First-principles data

[DFT-PBE] YInGa₄Al₂N₈ [Pm, #6], uniaxial strain ∥ [100]: -2.4%: calculated min. direct gap = 1.581 eV
[SevenNet-l3i5 (machine-learned potential)] CoNiGeSi [Pmm2, #25]: lowest optical-branch frequency at the BZ center (negative for an imaginary mode) = 53.48 1/cm
[DFT-PBEsol] Au₃PS₃ [R3c, #161]: calculated min. direct gap = 1.607 eV
[DFT-PBE] MnIrSi [Pnma, #62]: average volume per atom = 14.1 Å³/atom
[RPBE] Ga₅AlN₆ [Cm, #8], under biaxial strain of +4.5% in the (100) plane, other dimensions fixed: electron effective mass m* = 0.13 mₑ
[r2SCAN+D3(BJ)] demicheleite-(Br) (bismuth sulfide bromide) [Pnma, #62], uniaxial ε_[010] = +2.25%, ε⊥ = 0: directionally averaged hole effective mass (harmonic mean) = 0.883 mₑ, strain energy per atom = 2.620 meV per atom, uniaxial stress (+ tensile, − compressive) = 1.424 GPa
[TPSS] BaPbPI [Pmm2, #25], under 2 GPa pressure: calculated min. direct gap = 0.926 eV
[DFT-PBEsol] ZrPtNi₂Si₄ [Pm, #6]: density of states within about 0.2 eV of the Fermi energy = 0.371 states/eV per atom